Computed values

Hf4ZrPd [P4/mmm] by r2SCAN => Hf 5d projected DOS at the Fermi level (states/eV per Hf atom) 0.70, Zr 4d projected DOS at the Fermi level (states/eV per Zr atom) 1.37, Pd 4d projected DOS at the Fermi level (states/eV per Pd atom) 0.29
C12H8N4Nd2O14 [C2/c] by r²SCAN+rVV10 => elastic modulus c11 36.4 GPa, elastic modulus c12 17.7 GPa, elastic modulus c13 14.0 GPa, elastic modulus c22 84.0 GPa, elastic modulus c23 13.7 GPa, elastic modulus c33 74.3 GPa
CuPd2O5 [C2/c] by r²SCAN shifted to the HSE06 gap => calculated absorption onset relative to the band gap 0.12 eV, photon energy at which the direct absorption coefficient reaches 10 μm⁻¹ 2.01 eV, direct optical absorption coefficient α at λ = 589 nm 13 per μm, η_max of an ideal 0.5 μm thick solar cell (direct transitions only) 27.3 %
InRhBr6 [C2] by r²SCAN+rVV10 => n(In 5s) per atom summed over filled states 1.0, occupied In 5s band center relative to the valence band maximum -6.07 eV, n(In 5p) per atom summed over filled states 1.5, n(Rh 4d) per atom summed over filled states 7.8, occupied Rh 4d band center relative to the valence band maximum -2.06 eV, n(Br 4p) per atom summed over filled states 5.2
CePuAl4 [F-43m] by r2SCAN => DOS at EF with SOC 0.91 per eV per atom
marcasite-type RuSb2 [Pnnm] by r2SCAN => mean atoms-in-molecules (AIM) basin volume for Ru 18.4 Å3, mean atoms-in-molecules (AIM) basin volume for Sb 23.1 Å3
BaAu6Sn4 [P-6] by r2SCAN => plasma frequency ωp 3.56 eV, Fermi velocity vF (rms) 6.16 ×10⁵ m/s, λ × ρ0 25.7 ×10⁻¹⁶ Ω m², lowest Drude plasma frequency 2.81 eV, largest principal value of ωp 4.72 eV, product of resistivity and electron mean free path along the most favourable axis 15.5 ×10⁻¹⁶ Ω m²
ScZrMoO6 [P42nm] by r²SCAN+U => energy separation to the next valence band of the same spin 0.00 eV